{"compound": "(0 1 0) CuAl2Se3I surface", "space_group": "#8", "system": "3.9 Å thick layer", "method": "rev-vdW-DF2", "conduction band minimum below the vacuum level [eV]": 3.70}
{"compound": "LaAg2Zn10", "space_group": "P-1", "system": "neutral Ag-on-Zn antisite (next to 2 Ag, 1 La and 11 Zn), 26-atom cell, from the pure elements", "method": "DFT (r2SCAN)", "ΔEf [eV]": 0.18}